Simulation summary

C8H20ClLiO8 (C2/c, no. 15)
functional: r2SCAN+rVV10
electron density-of-states effective mass: 2.8 m0
CB effective density of states at 300 K: 1.2e+20 cm⁻³
gap to the next-higher conduction band: 0.17 eV
effective hole mass: 13 m0
mh* (DOS): 13 m0
VB effective density of states at 300 K: 1.2e+21 cm⁻³

Na2RuTeO6 (R3, no. 146)
functional: r2SCAN
electron density-of-states effective mass: 9.2 m0
CB effective density of states at 300 K: 7.1e+20 cm⁻³
spacing of the two lowest conduction bands in the spin channel of the CBM: 0.09 eV
E_CBM(opposite spin) − E_CBM: 1.43 eV
effective hole mass: 2.7 m0
mh* (DOS): 5.7 m0

TiSi2-type RuAl2
functional: r2SCAN
electron density-of-states effective mass: 2.3 m0
CB effective density of states at 300 K: 8.9e+19 cm⁻³
gap to the next-higher conduction band: 0.66 eV
effective hole mass: 0.23 m0
mh* (DOS): 0.26 m0
VB effective density of states at 300 K: 3.3e+18 cm⁻³

Tl6I5Br (C2/m, no. 12)
functional: r2SCAN+rVV10
electron density-of-states effective mass: 0.68 m0
CB effective density of states at 300 K: 1.4e+19 cm⁻³
gap to the next-higher conduction band: 0.71 eV
effective hole mass: 0.41 m0
mh* (DOS): 0.96 m0
VB effective density of states at 300 K: 2.3e+19 cm⁻³

LaCu3S3 (R-3, no. 148)
functional: r2SCAN
electron density-of-states effective mass: 2.1 m0
CB effective density of states at 300 K: 7.7e+19 cm⁻³
gap to the next-higher conduction band: 0.24 eV
effective hole mass: 0.90 m0
mh* (DOS): 1.7 m0
VB effective density of states at 300 K: 5.4e+19 cm⁻³

RbPbFeBr5 (C2/c, no. 15)
functional: r2SCAN+U+rVV10
electron density-of-states effective mass: 5.5 m0
CB effective density of states at 300 K: 3.3e+20 cm⁻³
spacing of the two lowest conduction bands in the spin channel of the CBM: 0.19 eV
effective hole mass: 4.5 m0
mh* (DOS): 5.9 m0
VB effective density of states at 300 K: 3.6e+20 cm⁻³

LiGdSe2 (I41/amd, no. 141)
functional: r2SCAN
electron density-of-states effective mass: 1.9 m0
CB effective density of states at 300 K: 6.4e+19 cm⁻³
spacing of the two lowest conduction bands in the spin channel of the CBM: 0.00 eV
effective hole mass: 0.90 m0
mh* (DOS): 1.2 m0
VB effective density of states at 300 K: 3.4e+19 cm⁻³

LiTlFe2Cl8 (C2/m)
functional: r2SCAN+U+rVV10
electron density-of-states effective mass: 17 m0
CB effective density of states at 300 K: 1.8e+21 cm⁻³
spacing of the two lowest conduction bands in the spin channel of the CBM: 0.00 eV
effective hole mass: 4.3 m0
mh* (DOS): 5.3 m0
VB effective density of states at 300 K: 3e+20 cm⁻³

CsSc(HPO4)2 (P21/c)
functional: r2SCAN
electron density-of-states effective mass: 16 m0
CB effective density of states at 300 K: 1.6e+21 cm⁻³
gap to the next-higher conduction band: 0.00 eV
effective hole mass: 7.1 m0
mh* (DOS): 5.6 m0
VB effective density of states at 300 K: 3.3e+20 cm⁻³

CsHo(SeO4)2 (P-3)
functional: r2SCAN
electron density-of-states effective mass: 0.61 m0
CB effective density of states at 300 K: 1.2e+19 cm⁻³
gap to the next-higher conduction band: 1.14 eV
effective hole mass: 9.8 m0
mh* (DOS): 17 m0
VB effective density of states at 300 K: 1.7e+21 cm⁻³

MgV3O6 (P1, no. 1)
functional: r2SCAN+U
electron density-of-states effective mass: 3.9 m0
CB effective density of states at 300 K: 2e+20 cm⁻³
spacing of the two lowest conduction bands in the spin channel of the CBM: 0.42 eV
E_CBM(opposite spin) − E_CBM: 1.07 eV
effective hole mass: 4.6 m0
mh* (DOS): 5.6 m0

NaHgAuS2 (Pccm)
functional: r2SCAN+rVV10
electron density-of-states effective mass: 0.52 m0
CB effective density of states at 300 K: 9.4e+18 cm⁻³
gap to the next-higher conduction band: 0.05 eV
effective hole mass: 0.78 m0
mh* (DOS): 1.2 m0
VB effective density of states at 300 K: 3.3e+19 cm⁻³

Ra3MgNb2O9 (P-3m1, no. 164)
functional: r2SCAN
electron density-of-states effective mass: 1.2 m0
CB effective density of states at 300 K: 3.3e+19 cm⁻³
gap to the next-higher conduction band: 0.11 eV
effective hole mass: 2.5 m0
mh* (DOS): 8.5 m0
VB effective density of states at 300 K: 6.2e+20 cm⁻³

OsBr2Cl2 (Cmmm, no. 65)
functional: r2SCAN+rVV10
electron density-of-states effective mass: 2.8 m0
CB effective density of states at 300 K: 1.2e+20 cm⁻³
spacing of the two lowest conduction bands in the spin channel of the CBM: 0.09 eV
effective hole mass: 1.4 m0
mh* (DOS): 4.0 m0
VB effective density of states at 300 K: 2e+20 cm⁻³

MnGa2Br8 (C2/m)
functional: r2SCAN+U+rVV10
electron density-of-states effective mass: 0.52 m0
CB effective density of states at 300 K: 9.5e+18 cm⁻³
spacing of the two lowest conduction bands in the spin channel of the CBM: 0.54 eV
effective hole mass: 11 m0
mh* (DOS): 8.9 m0
VB effective density of states at 300 K: 6.6e+20 cm⁻³

C24H34N2O10 (P-1, no. 2)
functional: r2SCAN+rVV10
electron density-of-states effective mass: 21 m0
CB effective density of states at 300 K: 2.3e+21 cm⁻³
gap to the next-higher conduction band: 0.21 eV
effective hole mass: 14 m0
mh* (DOS): 11 m0
VB effective density of states at 300 K: 9e+20 cm⁻³

K2Pa(PO4)2 (P-3, no. 147)
functional: r2SCAN
electron density-of-states effective mass: 11 m0
CB effective density of states at 300 K: 9.1e+20 cm⁻³
spacing of the two lowest conduction bands in the spin channel of the CBM: 0.00 eV
E_CBM(opposite spin) − E_CBM: 0.19 eV
mh* (DOS): 22 m0
VB effective density of states at 300 K: 2.6e+21 cm⁻³

Sr2AcSbO6 (P21/c, no. 14)
functional: r2SCAN
electron density-of-states effective mass: 0.40 m0
CB effective density of states at 300 K: 6.3e+18 cm⁻³
gap to the next-higher conduction band: 0.25 eV
effective hole mass: 2.3 m0
mh* (DOS): 2.7 m0
VB effective density of states at 300 K: 1.1e+20 cm⁻³

NaIn2NpBr6 (R3, no. 146)
functional: r2SCAN+rVV10
electron density-of-states effective mass: 18 m0
CB effective density of states at 300 K: 1.8e+21 cm⁻³
spacing of the two lowest conduction bands in the spin channel of the CBM: 0.08 eV
E_CBM(opposite spin) − E_CBM: 0.68 eV
effective hole mass: 38 m0
mh* (DOS): 9.5 m0

ordered Rb0.2K0.8Cl (C2/m, no. 12)
functional: r2SCAN+rVV10
electron density-of-states effective mass: 0.44 m0
CB effective density of states at 300 K: 7.4e+18 cm⁻³
gap to the next-higher conduction band: 1.57 eV
effective hole mass: 3.8 m0
mh* (DOS): 7.2 m0
VB effective density of states at 300 K: 4.8e+20 cm⁻³

Pr2MoTe4O14 (P-1, no. 2)
functional: r2SCAN
electron density-of-states effective mass: 2.0 m0
CB effective density of states at 300 K: 7.2e+19 cm⁻³
gap to the next-higher conduction band: 0.19 eV
effective hole mass: 2.8 m0
mh* (DOS): 3.8 m0
VB effective density of states at 300 K: 1.8e+20 cm⁻³

SmBiW2O9 (Pnma, no. 62)
functional: r2SCAN
electron density-of-states effective mass: 2.2 m0
CB effective density of states at 300 K: 8e+19 cm⁻³
gap to the next-higher conduction band: 0.00 eV
effective hole mass: 4.7 m0
mh* (DOS): 7.4 m0
VB effective density of states at 300 K: 5e+20 cm⁻³

PbVSbO6 (P312, no. 149)
functional: r2SCAN
electron density-of-states effective mass: 2.9 m0
CB effective density of states at 300 K: 1.2e+20 cm⁻³
gap to the next-higher conduction band: 0.51 eV
effective hole mass: 0.70 m0
mh* (DOS): 0.70 m0
VB effective density of states at 300 K: 1.5e+19 cm⁻³

Fr2PtH2 (I4/mmm, no. 139)
functional: r2SCAN+rVV10
electron density-of-states effective mass: 0.90 m0
CB effective density of states at 300 K: 2.1e+19 cm⁻³
gap to the next-higher conduction band: 1.76 eV
effective hole mass: 1.7 m0
mh* (DOS): 9.8 m0
VB effective density of states at 300 K: 7.7e+20 cm⁻³

CuAs2O6 (C2/m, no. 12)
functional: r2SCAN
electron density-of-states effective mass: 6.2 m0
CB effective density of states at 300 K: 3.9e+20 cm⁻³
spacing of the two lowest conduction bands in the spin channel of the CBM: 2.40 eV
effective hole mass: 2.5 m0
mh* (DOS): 5.7 m0
VB effective density of states at 300 K: 3.4e+20 cm⁻³

KAgPS3 (C2/m, no. 12)
functional: r2SCAN+rVV10
electron density-of-states effective mass: 1.0 m0
CB effective density of states at 300 K: 2.6e+19 cm⁻³
gap to the next-higher conduction band: 0.93 eV
effective hole mass: 0.82 m0
mh* (DOS): 0.93 m0
VB effective density of states at 300 K: 2.3e+19 cm⁻³

KClF4 (I4/mcm)
functional: r2SCAN
electron density-of-states effective mass: 1.8 m0
CB effective density of states at 300 K: 5.9e+19 cm⁻³
gap to the next-higher conduction band: 0.24 eV
mh* (DOS): 39 m0
VB effective density of states at 300 K: 6.1e+21 cm⁻³
energy separation between the two highest valence bands: 0.00 eV

Cs2NiP2 (Cmcm, no. 63)
functional: r2SCAN+rVV10
electron density-of-states effective mass: 1.8 m0
CB effective density of states at 300 K: 6.1e+19 cm⁻³
gap to the next-higher conduction band: 0.39 eV
effective hole mass: 2.3 m0
mh* (DOS): 4.9 m0
VB effective density of states at 300 K: 2.8e+20 cm⁻³

RbDyGeBr6 (P312)
functional: r2SCAN+rVV10
electron density-of-states effective mass: 2.0 m0
CB effective density of states at 300 K: 7.1e+19 cm⁻³
gap to the next-higher conduction band: 0.30 eV
effective hole mass: 7.9 m0
mh* (DOS): 8.0 m0
VB effective density of states at 300 K: 5.7e+20 cm⁻³

Cr7(PO4)6 (P-1, no. 2)
functional: r2SCAN+U
electron density-of-states effective mass: 5.9 m0
CB effective density of states at 300 K: 3.6e+20 cm⁻³
spacing of the two lowest conduction bands in the spin channel of the CBM: 0.00 eV
mh* (DOS): 16 m0
VB effective density of states at 300 K: 1.6e+21 cm⁻³
separation of the two highest valence bands in the VBM spin channel: 0.92 eV

FrK2Au3Bi2 (R-3m, no. 166)
functional: r2SCAN+rVV10
electron density-of-states effective mass: 0.23 m0
CB effective density of states at 300 K: 2.7e+18 cm⁻³
gap to the next-higher conduction band: 0.77 eV
effective hole mass: 0.35 m0
mh* (DOS): 1.9 m0
VB effective density of states at 300 K: 6.7e+19 cm⁻³

C3H5N3O4S (P-1, no. 2)
functional: r2SCAN+rVV10
electron density-of-states effective mass: 6.6 m0
CB effective density of states at 300 K: 4.3e+20 cm⁻³
gap to the next-higher conduction band: 0.05 eV
effective hole mass: 6.5 m0
mh* (DOS): 6.9 m0
VB effective density of states at 300 K: 4.5e+20 cm⁻³